Simulation summary

crystal & symmetry & case & functional & remark & ¹⁹F isotropic hyperfine interaction A_iso [MHz] & ¹⁹F dipolar hyperfine coupling T (A∥ = A_iso + 2T) [MHz] \\
\hline
HfSiO4 & I41/amd & F on O's site next to P on Si's site, charge +1, spin 1/2, about Cs symmetry, nucleus: F with 2 Hf at 2.08 to 2.22 Å and 1 O at 2.38 Å, part of the defect, 2.62 Å from the atom with the most spin & PBEsol on HSE06 geometries & this charge is never the stable one; in a test radical the isotropic part was over 25% off the all-electron value & 2.15 & 2.52 \\
tetragonal rutile SnO₂ & - & substitutional Zn on the Sn site complexed with substitutional F on the O site (Zn_Sn–F_O), charge 0, spin 1/2, about Cs symmetry, nucleus: F with 2 Sn at 2.11 to 2.12 Å, part of the defect, 3.33 Å from the atom with the most spin & hybrid DFT (HSE06) & in a test radical the isotropic part was over 25% off the all-electron value & -2.48 & 1.39 \\
HfZrO4 & Pc & F on O's site next to Sr on Hf's site, polar orthorhombic phase, Hf and Zr in alternate (001) planes, charge 0, spin 1/2, on the O site with 2 Hf and 1 Zr at a mean 2.11 Å, about C1 symmetry, nucleus: F with 1 Zr at 2.15 Å, 1 Hf at 2.17 Å, 1 Sr at 2.25 Å and 1 O at 2.35 Å, part of the defect, 5.23 Å from the atom with the most spin & PBEsol on HSE06 geometries & this charge is never the stable one; the defect's images may have set the spin's place; in a test radical the isotropic part was over 25% off the all-electron value & -0.13 & 2.18 \\
4H-SiC & No. 186 & interstitial F atom complexed with substitutional Cl on the C site (Fᵢ–Cl_C), 4H polytype, charge +1, spin 1/2, on the hexagonal site of C, about C1 symmetry, nucleus: F with 1 Si at 1.75 Å, part of the defect, 2.81 Å from the atom with the most spin & hybrid DFT (HSE06) & in a test radical the isotropic part was over 25% off the all-electron value & -1.60 & 1.73 \\